DFT results

PBEsol ΔSCF on r²SCAN+rVV10 geometries gives a C atom (bonded to 2 H, C and Zn; C-C 1.53 Å, C-Zn 1.96 Å) of intact adsorbed ZnEt2 on fluorinated monoclinic HfO2(-111), with 18.3 F per nm² (coverage 0.76 per nm²) (remark: not checked against measurements; the surface is metastable, as it has a lower form; a bond of the surface opens) a C 1s core-level shift vs. C bonded to 2 H, C and Zn in gas-phase ZnEt2 of 0.10 eV.
PBEsol ΔSCF on r²SCAN+rVV10 geometries predicts that a C atom (in a molecule with no bond to the surface; bonded to 3 H and N; one of 4 alike) of intact adsorbed Hf(NEtMe)4 on β-Si3N4(0001) with 6.0 NH2 and 6.0 NH per nm² (coverage 0.67 per nm²) (remark: not checked against measurements) has a C 1s CLS referenced to C bonded to 3 H and N in free Hf(NMeEt)4, average of 4 like atoms of -1.20 eV.